DFT results

formula; case; theory; remark; result
hcp Ru(0001) / 4 atomic planes of bcc Ta(110) / fcc Rh(111) junction; listed from the bottom up, matched at 11:9:11 surface cells, strained by up to 0.3%, each crystal's close-packed rows turned from the last one's by 5° then 5°; r²SCAN; an idealized interface; "interplanar spacing across the interface between the lower Ru and the Ta 2.28 Å; shortest distance from atoms of the lower Ru slab to atoms of the Ta layer 2.58 Å"
bcc Mo(110) / one sheet of graphene / hcp Ru(0001) junction; listed from the bottom up, matched at 17:24:18 surface cells, strained by up to 2.6%, each crystal's close-packed rows turned from the last one's by 5° then 29°, taking the sheet's zigzag rows; r2SCAN+rVV10; "an idealized interface; a layer is distorted or partly rebuilt"; "interlayer spacing (between the graphene and the upper Ru) 2.72 Å; shortest C-Ru distance (between the graphene and the upper Ru) 2.16 Å"
L12 Al3Sc(111) / 4 atomic planes of bcc Ta(110) / L12 Al3Sc(111) junction; listed from the bottom up, matched at 4:15:4 surface cells, strained by up to 4%, each crystal's close-packed rows turned from the last one's by 22° then 22°, the two leads aligned; r²SCAN; an idealized interface; "interlayer spacing (between the lower Al3Sc and the Ta) 2.40 Å; closest Al–Ta contact between the tantalum layer and the Al3Sc below it 2.62 Å; closest Sc–Ta contact between the tantalum layer and the Al3Sc below it 2.73 Å"
C54 TiSi2(001) / 4 atomic planes of hcp Ti(0001) / bcc Mo(110) junction; listed from the bottom up, matched at 7:19:21 surface cells, strained by up to 2.9%, each crystal's close-packed rows turned from the last one's by 11° then 0°, with a the shortest axis and c the longest; r²SCAN; "an idealized interface; a lower structure may exist"; "d_interlayer (Ti/top Mo) 2.30 Å; closest Ti–Mo contact distance between the Ti and the overlying Mo 2.62 Å"
bcc Mo(110) / Y-terminated CrB-type YSi(010) junction; listed from the bottom up, matched at 14:6 surface cells, strained by up to 1.2%, each crystal's close-packed rows turned from the last one's by 6°; r²SCAN; an idealized interface; "interlayer spacing between the lower Mo and the upper YSi 2.58 Å; shortest Mo-Si distance between the lower Mo and the upper YSi 2.52 Å; shortest Mo-Y distance between the lower Mo and the upper YSi 2.74 Å"
bcc W(110) / 4 atomic planes of bcc Ta(110) / fcc Cu(111) junction; listed from the bottom up, matched at 7:7:9 surface cells, strained by up to 3.8%, each crystal's close-packed rows turned from the last one's by 0° then 6°; r²SCAN; an idealized interface; "interplanar spacing across the interface between the lower W and the Ta 2.30 Å; shortest distance from atoms of the lower W slab to atoms of the Ta layer 2.80 Å"
C54 TiSi2(001) / 7 atomic planes of Ti-terminated rock-salt TiN(111) / C54 TiSi2(001) junction; listed from the bottom up, matched at 3:7:3 surface cells, strained by up to 3%, each crystal's close-packed rows turned from the last one's by 18° then 18°, with a the shortest axis and c the longest; r²SCAN; an idealized interface; "interfacial separation between TiN and the overlying TiSi2 2.27 Å; minimum N-Si distance at the interface between the TiN and the upper TiSi2 3.31 Å; minimum N-Ti distance at the interface between the TiN and the upper TiSi2 3.61 Å; minimum Ti-Si distance at the interface between the TiN and the upper TiSi2 2.47 Å; shortest Ti-Ti distance (between the TiN and the upper TiSi2) 2.67 Å"
CsCl-type NiAl(110) / 4 atomic planes of bcc Mo(110) / CsCl-type NiAl(110) junction; listed from the bottom up, matched at 4:6:4 surface cells, strained by up to 2.5%, each crystal's close-packed rows turned from the last one's by 16° then 16°; r²SCAN; an idealized interface; "interlayer spacing (between the lower NiAl and the Mo) 2.29 Å; closest Al–Mo contact between the molybdenum layer and the NiAl below it 2.69 Å; closest Ni–Mo contact between the molybdenum layer and the NiAl below it 2.59 Å"
hcp Ru(0001) / 1 atomic plane of bcc Ta(110) / hcp Ru(0001) junction; listed from the bottom up, matched at 11:9:11 surface cells, strained by up to 0.1%, each crystal's close-packed rows turned from the last one's by 5° then 5°; r²SCAN; an idealized interface; "interplanar spacing across the interface between the lower Ru and the Ta 2.24 Å; shortest distance from atoms of the lower Ru slab to atoms of the Ta layer 2.56 Å"
bcc Ta(110) / Si-terminated fluorite CoSi2(111) junction; listed from the bottom up, matched at 8:5 surface cells, strained by up to 0.8%, each crystal's close-packed rows turned from the last one's by 25°; r²SCAN; an idealized interface; "interlayer spacing between the lower Ta and the upper CoSi2 2.08 Å; shortest Ta-Si distance between the lower Ta and the upper CoSi2 2.45 Å; shortest Ta-Co distance between the lower Ta and the upper CoSi2 2.79 Å"
Rh/TaN/Rh via interface, fcc Rh(111) on both sides, with 11 atomic planes of Ta-terminated rock-salt TaN(111); listed from the bottom up, matched at 4:3:4 surface cells, strained by up to 0.1%, each crystal's close-packed rows turned from the last one's by 30° then 30°, the two leads twinned; r²SCAN; "an idealized interface; a lower structure may exist"; "interface spacing between the bottom Rh and TaN 2.16 Å; nearest-neighbor Rh-N distance (shortest) across the lower TaN/Rh interface 3.53 Å; nearest-neighbor Rh-Ta distance (shortest) across the lower TaN/Rh interface 2.42 Å"
junction of (111)-oriented fcc copper with (11-20)-oriented R-3m-phase CaSi2; listed from the bottom up, matched at 12:1 surface cells, strained by up to 1.4%, each crystal's close-packed rows turned from the last one's by 1°; r²SCAN; an idealized interface; "interlayer spacing between the lower Cu and the upper CaSi2 1.94 Å; shortest Cu-Si distance between the lower Cu and the upper CaSi2 2.27 Å; shortest Cu-Ca distance between the lower Cu and the upper CaSi2 2.70 Å"
the fcc Ir(111) / 2 atomic planes of hcp Ru(0001) / fcc Ir(111) junction; listed from the bottom up, strained by up to 0.4%, close-packed rows parallel, the two leads aligned; r²SCAN; an idealized interface; "interplanar spacing across the interface between the lower Ir and the Ru 2.17 Å; shortest distance from atoms of the lower Ir slab to atoms of the Ru layer 2.68 Å"
the CsCl-type RuAl(110) / 11 atomic planes of Ta-terminated rock-salt TaN(111) / CsCl-type RuAl(110) junction; listed from the bottom up, matched at 8:12:8 surface cells, strained by up to 3%, each crystal's close-packed rows turned from the last one's by 7° then 7°; r²SCAN; "an idealized interface; a layer is distorted or partly rebuilt"; "vertical distance between the facing atomic planes of TaN and the RuAl below it 2.28 Å; shortest Al–N interatomic distance at the lower RuAl/TaN interface 3.58 Å; shortest Al–Ta interatomic distance at the lower RuAl/TaN interface 2.73 Å; shortest Ru–N interatomic distance at the lower RuAl/TaN interface 3.38 Å; shortest Ru–Ta interatomic distance at the lower RuAl/TaN interface 2.46 Å"
bcc molybdenum (110) junction with a 3-atomic-plane N-terminated rock-salt TiN(111) liner; listed from the bottom up, matched at 10:9:10 surface cells, strained by up to 0.9%, close-packed rows parallel; r²SCAN; an idealized interface; "interface spacing between the bottom Mo and TiN 1.25 Å; nearest-neighbor Mo-N distance (shortest) across the lower TiN/Mo interface 2.07 Å; nearest-neighbor Mo-Ti distance (shortest) across the lower TiN/Mo interface 2.86 Å"
bcc W(110) / 1 atomic plane of bcc Mo(110) / bcc W(110) junction; listed from the bottom up, strained by up to 0.4%, close-packed rows parallel; r²SCAN; an idealized interface; "d_interlayer (Mo/top W) 2.23 Å; closest Mo–W contact distance between the Mo and the overlying W 2.74 Å"
Ru(0001) / 11-atomic-plane TiN(111) (rock salt, N termination) / Ru(0001), with hcp Ru; listed from the bottom up, matched at 9:7:9 surface cells, strained by up to 1.6%, each crystal's close-packed rows turned from the last one's by 19° then 19°; r²SCAN; an idealized interface; "interface spacing between the bottom Ru and TiN 1.77 Å; nearest-neighbor Ru-N distance (shortest) across the lower TiN/Ru interface 2.00 Å; nearest-neighbor Ru-Ti distance (shortest) across the lower TiN/Ru interface 2.83 Å"
fcc Rh(111) / 6 atomic planes of Ta-terminated anti-CdI2-type Ta2N(0001) / fcc Rh(111) junction; listed from the bottom up, matched at 4:3:4 surface cells, strained by up to 0.6%, each crystal's close-packed rows turned from the last one's by 30° then 30°, the two leads aligned; r²SCAN; an idealized interface; "d_int (Ta2N to upper Rh) 2.18 Å; shortest N–Rh interatomic distance at the upper Rh/Ta2N interface 3.49 Å; shortest Ta–Rh interatomic distance at the upper Rh/Ta2N interface 2.43 Å"
Cu/TiN/Cu via interface, fcc Cu(111) on both sides, with 3 atomic planes of N-terminated rock-salt TiN(111); listed from the bottom up, matched at 13:9:13 surface cells, strained by up to 1%, each crystal's close-packed rows turned from the last one's by 14° then 14°, the two leads aligned; r²SCAN; an idealized interface; "d_int (TiN to upper Cu) 1.60 Å; shortest N–Cu interatomic distance at the upper Cu/TiN interface 1.86 Å; shortest Ti–Cu interatomic distance at the upper Cu/TiN interface 2.72 Å"
fcc Cu(111) / D022 Al3Ti(112) junction; listed from the bottom up, matched at 15:3 surface cells, strained by up to 2.2%, each crystal's close-packed rows turned from the last one's by 11°; r²SCAN; an idealized interface; "interlayer spacing between the lower Cu and the upper Al3Ti 2.17 Å; shortest Cu-Al distance between the lower Cu and the upper Al3Ti 2.37 Å; shortest Cu-Ti distance between the lower Cu and the upper Al3Ti 2.44 Å"
bcc Mo(110) / 9 atomic planes of O-terminated monoclinic MoO2(010) / bcc Mo(110) junction; listed from the bottom up, matched at 12:3:12 surface cells, strained by up to 2.8%, each crystal's close-packed rows turned from the last one's by 12° then 12°; r²SCAN; "an idealized interface; a layer is distorted or partly rebuilt; a lower structure may exist"; "interface spacing between the bottom Mo and MoO2 1.39 Å; nearest-neighbor Mo-O distance (shortest) across the lower MoO2/Mo interface 1.98 Å; shortest Mo-Mo distance (between the lower Mo and the MoO2) 2.60 Å"
the hcp Ru(0001) / 7 atomic planes of N-terminated rock-salt TaN(111) / hcp Ru(0001) junction; listed from the bottom up, matched at 4:3:4 surface cells, strained by up to 0.3%, each crystal's close-packed rows turned from the last one's by 30° then 30°; r²SCAN; an idealized interface; "interface spacing between the bottom Ru and TaN 1.96 Å; nearest-neighbor Ru-N distance (shortest) across the lower TaN/Ru interface 2.10 Å; nearest-neighbor Ru-Ta distance (shortest) across the lower TaN/Ru interface 2.88 Å"
bcc–hcp heterophase boundary joining Nb(110) to Ru(0001); listed from the bottom up, matched at 9:11 surface cells, strained by up to 0.1%, each crystal's close-packed rows turned from the last one's by 5°; r²SCAN; an idealized interface; "Nb–Ru interlayer distance (Nb below, Ru above) 2.30 Å; d_min(Nb–Ru) across the lower Nb/upper Ru interface 2.54 Å"
the C54 TiSi2(001) / 4 atomic planes of hcp Ti(0001) / C54 TiSi2(001) junction; listed from the bottom up, matched at 7:19:7 surface cells, strained by up to 1.2%, each crystal's close-packed rows turned from the last one's by 11° then 11°, with a the shortest axis and c the longest; r²SCAN; "an idealized interface; a lower structure may exist"; "interlayer spacing (between the Ti and the upper TiSi2) 2.15 Å; shortest Ti–Si distance across the interface between Ti and the upper TiSi2 2.49 Å; shortest Ti-Ti distance (between the Ti and the upper TiSi2) 2.62 Å"
the CsCl-type RuAl(110) / 4 atomic planes of rock-salt TiN(001) / CsCl-type RuAl(110) junction; listed from the bottom up, matched at 7:10:7 surface cells, strained by up to 0.9%, each crystal's close-packed rows turned from the last one's by 9° then 9°; r²SCAN; "an idealized interface; a lower structure may exist"; "vertical distance between the facing atomic planes of TiN and the RuAl below it 2.39 Å; shortest Al–N interatomic distance at the lower RuAl/TiN interface 2.43 Å; shortest Al–Ti interatomic distance at the lower RuAl/TiN interface 2.78 Å; shortest Ru–N interatomic distance at the lower RuAl/TiN interface 2.10 Å; shortest Ru–Ti interatomic distance at the lower RuAl/TiN interface 2.26 Å"
hcp Ru(0001) / 7 atomic planes of Ta-terminated rock-salt TaN(111) / fcc Cu(111) junction; listed from the bottom up, matched at 12:9:13 surface cells, strained by up to 1.4%, each crystal's close-packed rows turned from the last one's by 30° then 14°; r²SCAN; "an idealized interface; a lower structure may exist"; "interface spacing between the bottom Ru and TaN 2.23 Å; nearest-neighbor Ru-N distance (shortest) across the lower TaN/Ru interface 3.67 Å; nearest-neighbor Ru-Ta distance (shortest) across the lower TaN/Ru interface 2.45 Å"
the Al-terminated θ-CuAl2(110) / 7 atomic planes of Ti-terminated rock-salt TiN(111) / Al-terminated θ-CuAl2(110) junction; listed from the bottom up, matched at 7:19:7 surface cells, strained by up to 1.8%, each crystal's close-packed rows turned from the last one's by 10° then 10°; r²SCAN; an idealized interface; "vertical distance between the facing atomic planes of TiN and the CuAl2 below it 2.11 Å; shortest Al–N interatomic distance at the lower CuAl2/TiN interface 3.30 Å; shortest Al–Ti interatomic distance at the lower CuAl2/TiN interface 2.56 Å; shortest Cu–N interatomic distance at the lower CuAl2/TiN interface 3.34 Å; shortest Cu–Ti interatomic distance at the lower CuAl2/TiN interface 2.49 Å"
junction between the titanium-terminated (111) face of rock-salt TiN and the (111) face of face-centered cubic iridium; listed from the bottom up, matched at 13:16 surface cells, strained by up to 0.4%, each crystal's close-packed rows turned from the last one's by 14°; r²SCAN; an idealized interface; "interlayer spacing (between the lower TiN and the upper Ir) 2.20 Å; shortest distance from N atoms in the lower TiN to atoms of the upper Ir slab 3.37 Å; shortest distance from Ti atoms in the lower TiN to atoms of the upper Ir slab 2.39 Å"
bcc W(110) / D513 Ni2Al3(11-20) junction; listed from the bottom up, matched at 9:2 surface cells, strained by up to 1.6%, each crystal's close-packed rows turned from the last one's by 12°; r²SCAN; an idealized interface; "interlayer spacing between the lower W and the upper Ni2Al3 2.25 Å; shortest W-Al distance between the lower W and the upper Ni2Al3 2.61 Å; shortest W-Ni distance between the lower W and the upper Ni2Al3 2.52 Å"
the C54 TiSi2(001) / 4 atomic planes of bcc Ta(110) / C54 TiSi2(001) junction; listed from the bottom up, matched at 4:10:4 surface cells, strained by up to 1.2%, each crystal's close-packed rows turned from the last one's by 4° then 4°, with a the shortest axis and c the longest; r²SCAN; an idealized interface; "interlayer spacing (between the Ta and the upper TiSi2) 2.23 Å; shortest Ta–Si distance across the interface between Ta and the upper TiSi2 2.62 Å; shortest Ta–Ti distance across the interface between Ta and the upper TiSi2 2.76 Å"
Cu/ZrN/Cu via interface, fcc Cu(111) on both sides, with 4 atomic planes of rock-salt ZrN(001); listed from the bottom up, matched at 15:8:15 surface cells, strained by up to 1.7%, close-packed rows parallel, the two leads aligned; r²SCAN; an idealized interface; "d_int (ZrN to upper Cu) 2.69 Å; shortest N–Cu interatomic distance at the upper Cu/ZrN interface 2.56 Å; shortest Zr–Cu interatomic distance at the upper Cu/ZrN interface 2.70 Å"
Rh/TaC/Rh via interface, fcc Rh(111) on both sides, with 4 atomic planes of rock-salt TaC(001); listed from the bottom up, matched at 5:3:5 surface cells, strained by up to 2.9%, each crystal's close-packed rows turned from the last one's by 14° then 14°, the two leads aligned; r²SCAN; an idealized interface; "interface spacing between the bottom Rh and TaC 2.22 Å; nearest-neighbor Rh-C distance (shortest) across the lower TaC/Rh interface 2.07 Å; nearest-neighbor Rh-Ta distance (shortest) across the lower TaC/Rh interface 2.57 Å"